{"formula": "CaMg₃₀NiO₃₂", "sg": "#123", "xc": "r2SCAN+U shifted to the HSE06 gap", "zero-frequency electronic refractive index": 1.69, "optical permittivity ε_opt": 2.86, "refractive index n (λ = 589 nm)": 1.71, "optical birefringence (λ → ∞)": 0.000, "birefringence value (Δn) at λ = 589 nm": 0.000, "Abbe number": 67}
{"formula": "CrV2S6", "sg": "P2/c", "xc": "r2SCAN+rVV10 shifted to the HSE06 gap", "zero-frequency electronic refractive index": 4.26, "optical permittivity ε_opt": 18.2, "refractive index n (λ = 589 nm)": 3.18, "optical birefringence (λ → ∞)": 1.893, "birefringence value (Δn) at λ = 589 nm": 0.096, "energy at which direct absorption first reaches 1 per micrometre [eV]": 0.76}